Simulation summary

Task: estimate the BEEF-vdW result for In substituting for Si in SiTe2 (C2/c) (1 in 12) (remark: doubtful: it includes the strain energy of another functional's geometry).
Answer: substitution energy 0.0 eV

Task: estimate the r2SCAN+D3(BJ) result for antimony on the sulfur site (Sb$_{S}$) in 1T-vanadium disulfide (1 in 18) (remark: doubtful: it includes the strain energy of another functional's geometry).
Answer: substitution energy 1.6 eV